Al3YN4 (space group #8), Fe on the Al site (Fe_Al), ordered alloy, Wyckoff position 2a, coordinated by 4 N at an average distance of 1.96 Å / HSE (remark: a charge may not be stable; this method missed its lab check) / max. stable charge state q: 2 e
the gas-phase dissociative ionization e⁻ + Zn(allyl) → Zn⁺ + allyl + 2 e⁻ / r2SCAN-D4//ωB97X-D3(BJ) (remark: not checked against measurements) / thermodynamic threshold energy at 0 K: 9.53 eV